DFT results

formula; symmetry; functional; remark; formation energy referenced to the P21/m phases of LaAlO₃ and GaAlO₃ [meV/atom]
triclinic LaGaAl₂O₆; No. 2; MACE-MPA-0+D3(BJ) (machine-learned potential); doubtful: the cell and its end members may not have kept one structure; 13.45